HSE06 on r2SCAN geometries run on amorphous Ga-Zn mixed oxide with a molar Ga-to-Zn ratio of 1:1, O atom (bonded to 1 Ga and 3 Zn; 3.36 Å from the defect) at an O vacancy (charge +2; the missing O was bonded to 1 Ga and 2 Zn; nearest metals Zn at 1.9 Å, Ga at 2.4 Å, Zn at 2.4 Å, Ga at 2.7 Å and Zn at 2.8 Å) (remark: such values missed their lab check; a learned potential made the glass) finished: ¹⁷O quadrupole coupling constant (C_Q) = -1.38 MHz
LAK on r2SCAN geometries run on non-crystalline In–Ga–Zn oxide with [In]:[Ga]:[Zn] = 3:2:1, O atom (bonded to 1 In and 2 Ga; 2.68 Å from the defect) at an O vacancy holding two H (charge 0; as two H on metals; the missing O was bonded to 2 In and 2 Ga; nearest metals Ga at 1.6 Å, Ga at 1.9 Å, In at 2.9 Å, In at 3.4 Å and In at 3.5 Å) (remark: such values missed their lab check; a learned potential made the glass; includes a lasting rearrangement of the glass) finished: ¹⁷O quadrupole coupling constant (C_Q) = 4.17 MHz
r2SCAN with semicore states run on amorphous In-Ga mixed oxide with a molar In-to-Ga ratio of 1:5, O atom (bonded to 3 Ga at 1.85 to 1.89 Å) (the higher in coupling of 2 such), quenched, defect-free, sample ID 4 (remark: such values missed their lab check; a learned potential made the glass) finished: ¹⁷O quadrupole coupling constant (C_Q) = 6.68 MHz
LAK on r2SCAN geometries run on amorphous In-Ga oxide (In:Ga = 1:2), O atom (bonded to 4 Ga at 1.95 to 2.12 Å), defect-free, quenched sample 5 (remark: such values missed their lab check; a learned potential made the glass; the sign means little, as η is near 1) finished: ¹⁷O quadrupole coupling constant (C_Q) = -2.71 MHz
LAK on r2SCAN geometries run on non-crystalline In–Ga–Zn oxide with [In]:[Ga]:[Zn] = 1:4:1, O atom (bonded to 2 Ga and 1 Zn at 1.83 to 1.88 Å), quenched, defect-free, sample ID 4 (remark: such values missed their lab check; a learned potential made the glass) finished: ¹⁷O quadrupole coupling constant (C_Q) = 4.49 MHz
HSE06 on r2SCAN geometries run on amorphous Ga-Zn mixed oxide with a molar Ga-to-Zn ratio of 2:1, O atom (bonded to 2 Ga and 1 Zn; 2.89 Å from the defect) at an O vacancy holding one H (charge +1; as H on metal; the missing O was bonded to 3 Ga; nearest metals Ga at 1.8 Å, Ga at 1.9 Å, Ga at 2.9 Å, Ga at 3.5 Å and Zn at 3.5 Å) (remark: such values missed their lab check; a learned potential made the glass) finished: ¹⁷O quadrupole coupling constant (C_Q) = 5.38 MHz
HSE06 on r2SCAN geometries run on amorphous In-Ga mixed oxide with a molar In-to-Ga ratio of 2:1, O atom (bonded to 4 In; 3.66 Å from the defect) at an O vacancy holding one H (charge +1; as H on metal; the missing O was bonded to 3 In and 1 Ga; nearest metals In at 2.2 Å, In at 2.2 Å, In at 2.2 Å, Ga at 2.3 Å and Ga at 4.0 Å) (remark: such values missed their lab check; a learned potential made the glass) finished: ¹⁷O quadrupole coupling constant (C_Q) = -2.15 MHz
DFT-r2SCAN run on non-crystalline In–Ga–Zn oxide with [In]:[Ga]:[Zn] = 2:3:1, O atom (bonded to 3 Ga; 2.64 Å from the defect) at an O vacancy with one H 3.0 Å away (charge -1; as H on metal; the missing O was bonded to 2 Ga and 1 Zn; the metals nearest to the vacant site are Zn at 1.8 Å, In at 2.0 Å, In at 2.5 Å, Ga at 3.3 Å and Ga at 3.5 Å) (remark: such values missed their lab check; a learned potential made the glass; metals trap two of the electrons, and in HSE06 such forms are almost never as stable as charge +1; includes a lasting rearrangement of the glass) finished: ¹⁷O quadrupole coupling constant (C_Q) = 6.10 MHz, quadrupole asymmetry parameter η = 0.28